DFT results

* MnFeP2 (Pmn21), (010)-oriented surface, 10.4 Å thick film: DFT-PBEsol surface energy 2.97 J/m2
* GaP (gallium monophosphide), (110)-oriented surface, 5.8 Å thick film: revPBE surface energy 0.69 J/m2; vs experimental value: surface energy = 1.5 J/m² (single crystal, (110) face, indentation bend fracture)
* HgIn2 (I4/mmm), (100)-oriented surface, 3.4 Å thick film: DFT-PBEsol surface energy 0.54 J/m2
* TaTiO4 (Cmmm), (010)-oriented surface, 3.4 Å thick film: vdW-DF-C09 (remark: doubtful: it includes the strain energy of another functional's geometry) surface energy 1.21 J/m2
* Ti5VN6 (C2/m), (100)-oriented surface, 12.6 Å thick film: DFT-PBEsol surface energy 1.31 J/m2
* ordered InP0.5As0.5 (R3m), (11-20)-oriented surface, 6.4 Å thick film: DFT-r2SCAN (remark: doubtful: it includes the strain energy of another functional's geometry) surface energy 0.67 J/m2
* alpha-zirconium monosilicide (Pnma), (010)-oriented surface, 3.8 Å thick film: DFT-PBE surface energy 1.87 J/m2
* Sc2CSe (R-3m), (11-20)-oriented surface, 3.5 Å thick film: DFT-PBE surface energy 1.04 J/m2
* Pb3SSe2 (Immm), (010)-oriented surface, 6.0 Å thick film: DFT-r2SCAN surface energy 0.15 J/m2
* TiN (titanium(III) nitride), (110)-oriented surface, 7.5 Å thick film: rVV10 (remark: doubtful: it includes the strain energy of another functional's geometry) surface energy 3.00 J/m2
* ordered NiGe0.5Si0.5 (Pmc21), (010)-oriented surface, 5.7 Å thick film: DFT-PBE surface energy 1.86 J/m2
* VNbO4 (P-421m), (100) surface, 7.1 Å film: DFT-PBE surface energy 0.87 J/m2